DFT results

Formula, Symmetry, Case, Theory, Remark, ¹⁷⁷Hf isotropic hyperfine parameter a_iso [MHz], ¹⁷⁷Hf anisotropic hyperfine parameter b (A∥ = a + 2b) [MHz]
HfO2, Pca21, "N on O's site next to Sc on Hf's site, charge +1, spin 1/2, on the O site with 3 Hf at a mean 2.10 Å, about C1 symmetry, nucleus: Hf with 7 O at 2.05 to 2.41 Å, 3.22 Å from the atom with the most spin", PBEsol on HSE06 geometries, the electron may be partly the host's own; the isotropic part lacks core polarization, 21.7, 2.39